HfTi2CrC4 (0 1 0) (C2/m, #12), 7.7 Å thin film by DFT-r2SCAN -> mean distance to the nearest neighbour 2.027 Å, distance between the film's outermost nuclei 6.289 Å, shortest distance between two atoms 1.819 Å
ZrPtAl (P-62m, #189) by DFT-r2SCAN (remark: doubtful: the cells may differ in a second way, such as a distortion that only some of them made, so their differences needn't come from the stated change) -> mean distance to the nearest neighbour 2.678 Å, lattice constant a 6.797 Å, lattice constant c 3.984 Å
Ti4MoBi (C2/m), (010) surface, 3.4 Å film by DFT-r2SCAN -> mean distance to the nearest neighbour 2.564 Å, distance between the film's outermost nuclei 2.678 Å, shortest distance between two atoms 2.487 Å
ordered In0.8Ga0.2P0.8Sb0.2 (1 0 0) (Imm2, #44), 4.2 Å thin film by DFT-r2SCAN -> mean distance to the nearest neighbour 2.466 Å, distance between the film's outermost nuclei 4.678 Å, shortest distance between two atoms 2.283 Å
MgSc4Al5 (P4/mmm), (101) surface, 6.2 Å film by DFT-r2SCAN -> mean distance to the nearest neighbour 2.856 Å, distance between the film's outermost nuclei 5.443 Å, shortest distance between two atoms 2.697 Å
Fe2Co3Pt4 (0 0 1) (C2/m, #12), 15.0 Å thin film by DFT-PBEsol -> mean distance to the nearest neighbour 2.518 Å, distance between the film's outermost nuclei 13.73 Å, shortest distance between two atoms 2.452 Å
Ru4Ir4Co, (100)-cut slab, ≈8-Å-thick layer with the outermost Ir substituted by Rh, indices in the ordered crystal's lattice basis by DFT-PBEsol -> mean distance to the nearest neighbour 2.540 Å, height between the outermost atoms 6.428 Å, distance from a replaced site to the nearest atom of the rest of the film 2.530 Å
TaCu2Zn3 (1 1 0) (P4/mmm, #123), 4.0 Å thin film by DFT-r2SCAN -> mean distance to the nearest neighbour 2.522 Å, distance between the film's outermost nuclei 2.220 Å, shortest distance between two atoms 2.468 Å
ScTi4Rh5 (1 1 0) (P4/mmm, #123), 8.4 Å thin film by DFT-r2SCAN -> mean distance to the nearest neighbour 2.575 Å, distance between the film's outermost nuclei 6.761 Å, shortest distance between two atoms 2.444 Å
Ta2PtPd4 (1 0 0) (C2/m, #12), 8.9 Å thin film by DFT-r2SCAN -> mean distance to the nearest neighbour 2.661 Å, distance between the film's outermost nuclei 8.026 Å, shortest distance between two atoms 2.602 Å
TiVC (1 1 0) (I-42d, #122), 7.3 Å thin film by DFT-r2SCAN -> mean distance to the nearest neighbour 2.034 Å, distance between the film's outermost nuclei 6.518 Å, shortest distance between two atoms 1.983 Å
Sn4BiTe5 (I4/m), (110) surface, 7.0 Å film by DFT-r2SCAN -> mean distance to the nearest neighbour 2.970 Å, distance between the film's outermost nuclei 5.472 Å, shortest distance between two atoms 2.951 Å
MgPtPd4 (1 0 0) (Cmmm, #65), 7.8 Å thin film by DFT-r2SCAN -> mean distance to the nearest neighbour 2.701 Å, distance between the film's outermost nuclei 5.883 Å, shortest distance between two atoms 2.681 Å
Hf4NiSn (P4/mcc), (101) surface, 6.3 Å film by DFT-r2SCAN -> mean distance to the nearest neighbour 2.663 Å, distance between the film's outermost nuclei 5.159 Å, shortest distance between two atoms 2.540 Å
CaScSe2 (1 1 0) (P4/mmm, #123), 11.2 Å thin film by DFT-r2SCAN -> mean distance to the nearest neighbour 2.763 Å, distance between the film's outermost nuclei 8.802 Å, shortest distance between two atoms 2.587 Å
Sc3NiAl3Si2 (10-10) (P-62m, #189), 17.0 Å thin film by DFT-r2SCAN -> mean distance to the nearest neighbour 2.577 Å, distance between the film's outermost nuclei 15.80 Å, shortest distance between two atoms 2.484 Å